First-principles data

[PBEsol] BaHgPb(001) (C2/m), 12.2 Å film: mean NN distance = 3.175 Å, distance between the top and bottom atomic planes of the slab = 9.721 Å, separation of the closest pair of atoms = 2.949 Å
[PBE+D3(BJ)] ordered In₀.₅Ga₀.₅Se₀.₅Te₀.₅ (R3m), freestanding sheet, 2 layers: mean NN distance = 2.647 Å, separation of the outermost nuclei along the surface normal = 13.50 Å, mean interlayer d-spacing = 8.299 Å
[PBEsol] MgZrRuIn (P4mm), (110) surface, 9.3 Å film: mean NN distance = 2.731 Å, distance between the top and bottom atomic planes of the slab = 7.224 Å, separation of the closest pair of atoms = 2.509 Å
[PBEsol] SnSi₂CGe₂(010) (Imm2), 3.8 Å film: mean NN distance = 2.276 Å, distance between the top and bottom atomic planes of the slab = 2.983 Å, separation of the closest pair of atoms = 1.934 Å
[r2SCAN] rock-salt ZrN(001) (Fm-3m), 11.4 Å film: mean NN distance = 2.253 Å, distance between the top and bottom atomic planes of the slab = 9.311 Å, separation of the closest pair of atoms = 2.190 Å
[PBEsol] ordered Cd₀.₆Hg₀.₂Zn₀.₂Te(010) (Cm), 4.5 Å film: mean NN distance = 2.673 Å, distance between the top and bottom atomic planes of the slab = 2.971 Å, separation of the closest pair of atoms = 2.552 Å
[PBEsol] rock-salt PbTe(110), 11.4 Å film: mean NN distance = 3.118 Å, distance between the top and bottom atomic planes of the slab = 9.076 Å, separation of the closest pair of atoms = 3.064 Å
[PBE] FeB-type HfSi(001), 5.2 Å film: mean NN distance = 2.564 Å, distance between the top and bottom atomic planes of the slab = 4.256 Å, separation of the closest pair of atoms = 2.421 Å